Simulation summary

OH-terminated amorphous SiO2 (4.1 OH nm⁻²), reaction [C4H12NSi]* + Mo(MeCp)(CO)2(NO) → [C4H12NSi]Mo(MeCp)(CO)(NO)* + CO (Mo(MeCp)(CO)2(NO) = dicarbonyl(methylcyclopentadienyl)(nitrosyl)molybdenum) at a full inhibitor layer of bis(dimethylamino)dimethylsilane (bound by SiMe2(NMe2)2 + H* → SiC4H12N* + C2H7N; 2.1 per nm²), less one molecule per cell,, lateral cell area: 1.45 nm² | r2SCAN+rVV10 (remark: not checked against measurements; an unconfirmed saddle; one patch of a glass that a learned potential made; the reference layer relaxed to a lower form; the slab has a lower form) | ΔE_TS (vs. separated reactants) 1.45 eV | reaction barrier from the adsorbed state 2.22 eV
bare Ru(0001), reaction HfCp2Me2 → Hf(C5H5)Me2* + C5H5* (HfCp2Me2 = bis(cyclopentadienyl)dimethylhafnium) at a full inhibitor layer of 3-hexyne (bound by hexyne → C6H9* + ½ H2; 3.2 per nm²), 1.57 nm² cell, gas at 10 Pa | transition-state theory on optB88-vdW//r2SCAN+rVV10 (remark: not checked against measurements; from a constrained structure, not a true saddle; the final products' energy is unknown; with estimated vibrations) | log10 of the site-normalised net rate (s⁻¹) at 150 °C, parallel reactions not considered -41.4 | log10 of the site-normalised net rate (s⁻¹) at 250 °C, parallel reactions not considered -34.1 | log10 of the site-normalised net rate (s⁻¹) at 350 °C, parallel reactions not considered -29.2
bare W(110), reaction Y(MeCp)3 → C18H20Y* + H* (by C-H scission; Y(MeCp)3 = tris(methylcyclopentadienyl)yttrium) at a full inhibitor layer of (dimethylamino)trimethylsilane (bound by SiMe3(NMe2) → SiC5H14N* + ½ H2; 2.0 per nm²), 1.48 nm² cell | r2SCAN+rVV10 (remark: the inhibitors move aside, over an unknown barrier) | length of the reacting C–H bond in the transition-state structure 1.53 Å | length of the reacting H–W bond in the transition-state structure 2.13 Å | length of the reacting C–W bond in the transition-state structure 2.48 Å
a-Si3N4 slab terminated by NH2 (4.3 nm⁻²) and NH (4.3 nm⁻²), reaction Si(NCO)4 → SiC4N4O4* (in which the surface's Si-N bond parts), 1.16 nm² slab cell, gas phase at 10 Pa | transition-state theory on optB88-vdW//r2SCAN+rVV10 (remark: r2SCAN+rVV10 missed its lab check on sticking probabilities; its edge-sharing tetrahedra may be unusually reactive; one patch of a glass that a learned potential made; the adsorbed and transition states count from slightly different forms of the surface; the reference surface relaxed to a lower form; the slab has a lower form; the surface rearranged as it relaxed; with estimated vibrations) | log10 of the forward rate constant from the adsorbed state (s⁻¹) at 250 °C 3.9
OH-terminated amorphous HfO2 (6.7 OH nm⁻²), reaction LaCp3 → La(C5H5)2* + C5H5* (LaCp3 = tris(cyclopentadienyl)lanthanum), 1.19 nm² slab cell, gas phase at 10 Pa | transition-state theory on r2SCAN+rVV10 (remark: this method missed its lab check on sticking probabilities; one patch of a glass that a learned potential made; the product can fall back, so it assumes a further step that takes 1 s; with estimated vibrations) | log10 of the site-normalised net rate (s⁻¹) at 150 °C, parallel reactions not considered -2.5 | log10 of the site-normalised net rate (s⁻¹) at 250 °C, parallel reactions not considered -2.4 | log10 of the site-normalised net rate (s⁻¹) at 350 °C, parallel reactions not considered -4.2 | log10 of the site-normalised net rate (s⁻¹) at 450 °C, parallel reactions not considered -5.7
bare TiN(100), reaction [C2H5S]* + Ru(tmm)(CO)3 → [C2H5S]Ru(tmm)(CO)2* + CO (Ru(tmm)(CO)3 = tricarbonyl(trimethylenemethane)ruthenium) at a full inhibitor layer of diethyl sulfide (bound by Et2S → C2H5S* + C2H5*; 2.2 per nm²), less one molecule per cell,, 1.78 nm² cell | optB88-vdW//r2SCAN+rVV10 (remark: not checked against measurements) | ΔE_r for forming the adsorbed products from the non-interacting reactants -0.45 eV
clean (111) facet of Cu, reaction C6H9* + H2 → BuCCH + H* at a full inhibitor layer of 1-hexyne (bound by BuCCH → C6H9* + ½ H2; 6.1 per nm²), 1.48 nm² slab cell, gas phase at 10 Pa | transition-state theory on r2SCAN+rVV10 (remark: this method missed its lab check on layers' densities and losses; a higher saddle may lie on the way; a lower path may exist) | log10 of the back-reaction rate constant in s⁻¹ at 250 °C -0.2 | log10 of the reaction probability at 250 °C -14.3
amorphous WO3 with 4.1 OH per nm² (a model of tungsten's native oxide), carrying the product of O-H* + Mo(NtBu)2(NMe2)2 → O-Mo(NtBu)2(NMe2)* + HNMe2, reaction Mo(NtBu)2(NMe2)* + H2 → MoH(NtBu)2* + HNMe2, lateral cell area: 1.46 nm² | optB88-vdW//r2SCAN+rVV10 (remark: not checked against measurements; one patch of a glass that a learned potential made; the precursor's own reaction is doubtful) | reaction barrier from the adsorbed state 1.42 eV | ΔE_TS (vs. separated reactants) 1.28 eV | ΔE_r for forming the adsorbed products from the non-interacting reactants -0.11 eV | reaction energy to the fully separated products, referenced to the separated reactants 0.73 eV | desorption energy E_des of the gas-phase product 0.84 eV
OH-terminated amorphous Al2O3 (7.2 OH nm⁻²), MoCl5 adsorbed on a full inhibitor layer of trimethoxy(phenyl)silane (bound by SiPh(OMe)3 + H* → SiC8H11O2* + CH4O; 1.8 per nm²), 1.11 nm² slab cell, gas phase at 10 Pa | transition-state theory on optB88-vdW//r2SCAN+rVV10 (remark: not checked against measurements; one patch of a glass that a learned potential made; the slab has a lower form; with estimated vibrations) | log10 of the fractional coverage of physisorbed or chemisorbed intact molecules in equilibrium with the gas at 400 °C, not counting reactions -6.1